DFT results

PBEsol predicts that the point defect C_N (site 1 of 6) in Al1 Ga2 N3 (P3m1) (16.7% C) has a calculated electronic gap between occupied and empty levels of 0.000 eV. HSEsol predicts that the point defect V_In^{0} in ordered In0.25Ga0.75N (P3m1) (32-atom cell) has a calculated electronic gap between occupied and empty levels of 0.722 eV and a largest single-site spin moment (m_max) of 0.532 Bohr magnetons. HSE06 gives In substituting for Al (4-fold site) in Al2NP (R3m) (1 in 14) a calculated electronic gap between occupied and empty levels of 0.050 eV. PBE0 gives the point defect V_Sb^{0} in cubic Li3Sb (32-atom cell) a calculated electronic gap between occupied and empty levels of 0.020 eV and a largest single-site spin moment (m_max) of 0.019 Bohr magnetons. r2SCAN+rVV10 predicts that the point defect I_Se in trigonal Se (1 in 27) has a calculated electronic gap between occupied and empty levels of 0.000 eV. HSE06@PBE predicts that the point defect N_O (next to 1 Al and 2 Ga) in Al1 Ga1 O3 (P2_1) (5.56% N) has a calculated electronic gap between occupied and empty levels of 2.981 eV, a cell spin magnetic moment of 1 Bohr magnetons and a largest single-site spin moment (m_max) of 0.288 Bohr magnetons. PBEsol+D3(BJ) gives Zn2PBr (R3m) a calculated electronic gap between occupied and empty levels of 0.000 eV. SCAN predicts that the point defect Ga_Sn (site 1 of 2) in Pb1 Se5 Sn4 (I4/mmm) (25% Ga) has a calculated electronic gap between occupied and empty levels of 0.000 eV. PBE+D3(BJ) predicts that the point defect I_Te in Ga1 In1 Se1 Te1 (P-6m2) (1 in 8) has a calculated electronic gap between occupied and empty levels of 0.000 eV. r2SCAN gives the point defect Si_As (site 1 of 4) in ordered InP0.2As0.8 (Cm) (1 in 12) a calculated electronic gap between occupied and empty levels of 0.000 eV. PBEsol gives L12 Pd3Sn (Pm-3m) a calculated electronic gap between occupied and empty levels of 0.000 eV. PBE gives a neutral P vacancy in Al5PAs4 (R3m) (40-atom cell) (remark: doubtful: the moment doesn't fit the electron count, so bands are partly filled on this k-mesh) a calculated electronic gap between occupied and empty levels of 0.000 eV. r2SCAN predicts that the point defect V_Na^{0} in Bi1 F6 Na1 (Fm-3m) (32-atom cell) has a calculated electronic gap between occupied and empty levels of 0.000 eV. PBEsol gives the point defect V_C^{0} (next to 4 C) in C7 Ge1 (P-43m) (32-atom cell) a calculated electronic gap between occupied and empty levels of 0.516 eV. r2SCAN predicts that the point defect Y_Hf in ordered Hf0.5Zr0.5O2 (P-4m2) (12.5% Y) has a calculated electronic gap between occupied and empty levels of 0.000 eV. PBE predicts that Si substituting for N in CuAu-ordered GaAlN2 (P-4m2) (25% Si) has a calculated electronic gap between occupied and empty levels of 0.000 eV.